Simulation summary

Compound	Symmetry	Method	Result
NaDyCu6O8	Pm-3	r2SCAN+U	minimum optical phonon frequency at q = 0 143 cm^-1
Lu7Pt16Cu8Be	P4/mmm	r²SCAN	minimum optical phonon frequency at q = 0 58 cm^-1; frequency of the highest optical mode at q = 0 neglecting LO–TO splitting 194 cm^-1
Nd3GdAl4O12	Pm	r²SCAN	minimum optical phonon frequency at q = 0 64 cm^-1
Ta11TcGe24	C222	r²SCAN	minimum optical phonon frequency at q = 0 76 cm^-1; frequency of the highest optical mode at q = 0 neglecting LO–TO splitting 256 cm^-1